Simulation summary

According to PBEsol, La₂In₃Sn (Cm, no. 8) has a longitudinal sound velocity v_l (polycrystalline) of 3.730 km s⁻¹, a S-wave velocity of the polycrystalline material of 2.102 km s⁻¹ and an elastic-constant Debye temperature T_D of 230.9 K.
According to PBEsol, Tl₂H₂IBr₃ (Fmm2, no. 42) has a longitudinal sound velocity v_l (polycrystalline) of 2.082 km s⁻¹, a S-wave velocity of the polycrystalline material of 1.064 km s⁻¹ and an elastic-constant Debye temperature T_D of 116.7 K.
According to PBEsol, ordered In₀.₂Al₀.₈P₀.₄Sb₀.₆ (Cm, no. 8) has a longitudinal sound velocity v_l (polycrystalline) of 4.996 km s⁻¹, a S-wave velocity of the polycrystalline material of 2.763 km s⁻¹ and an elastic-constant Debye temperature T_D of 309.0 K.
According to r2SCAN, Mg₂Cd₂Hg₂Te₅S (C2, no. 5) has a longitudinal sound velocity v_l (polycrystalline) of 3.278 km s⁻¹, a S-wave velocity of the polycrystalline material of 1.593 km s⁻¹ and an elastic-constant Debye temperature T_D of 166.5 K.
At the PBEsol level, Mn2W (C2/m) shows a longitudinal sound velocity v_l (polycrystalline) of 5.345 km s⁻¹, a S-wave velocity of the polycrystalline material of 2.593 km s⁻¹ and an elastic-constant Debye temperature T_D of 373.7 K.
According to PET-MAD-S 1.6 (machine-learned potential), La₄N₃ (Pm3̄m, no. 221) has a longitudinal sound velocity v_l (polycrystalline) of 4.988 km s⁻¹, a S-wave velocity of the polycrystalline material of 2.846 km s⁻¹ and an elastic-constant Debye temperature T_D of 343.2 K.
At the PBEsol level, Mo₄SnPb₃O₁₆ (R3, no. 146) shows a longitudinal sound velocity v_l (polycrystalline) of 2.761 km s⁻¹, a S-wave velocity of the polycrystalline material of 1.627 km s⁻¹ and an elastic-constant Debye temperature T_D of 212.1 K.
At the PBEsol level, CaIrCu (Imma, no. 74) shows a longitudinal sound velocity v_l (polycrystalline) of 4.467 km s⁻¹, a S-wave velocity of the polycrystalline material of 2.291 km s⁻¹ and an elastic-constant Debye temperature T_D of 298.9 K.
At the PBEsol level, In2AlGaP2Sb2 (Pm) shows a longitudinal sound velocity v_l (polycrystalline) of 4.455 km s⁻¹, a S-wave velocity of the polycrystalline material of 2.439 km s⁻¹ and an elastic-constant Debye temperature T_D of 270.4 K.
At the PBEsol level, SrPb₄Se₂S₃ (Immm, no. 71) shows a longitudinal sound velocity v_l (polycrystalline) of 3.619 km s⁻¹, a S-wave velocity of the polycrystalline material of 2.004 km s⁻¹ and an elastic-constant Debye temperature T_D of 221.4 K.
According to PBEsol, Rh₂NiSb (I4/mmm, no. 139) has a longitudinal sound velocity v_l (polycrystalline) of 5.333 km s⁻¹, a S-wave velocity of the polycrystalline material of 2.588 km s⁻¹ and an elastic-constant Debye temperature T_D of 358.1 K.
At the PBEsol level, Sr₂Pt₂Sn (Immm, no. 71) shows a longitudinal sound velocity v_l (polycrystalline) of 3.609 km s⁻¹, a S-wave velocity of the polycrystalline material of 1.890 km s⁻¹ and an elastic-constant Debye temperature T_D of 217.0 K.